Computed values

- interface of In0.3125Al0.6875N with GaN, strained to ZnO (0001): HSE06 with spin–orbit coupling (remark: the electron barrier from the first layer into the second missed its lab check) calculated band gap E_g of the first layer 3.193 eV
- interface of In0.875Al0.125P0.3125Sb0.6875 with Zn0.8125Cd0.1875Te, strained to CdSe0.5Te0.5 (110): HSE06 with spin–orbit coupling (remark: the hole barrier from the first layer into the second missed its lab check) calculated band gap E_g of the first layer 0.359 eV
- In0.3125Al0.6875N/Al0.125Ga0.875N on GaN(0001): HSE06 with spin–orbit coupling (remark: the electron barrier from the first layer into the second missed its lab check) calculated band gap E_g of the first layer 3.204 eV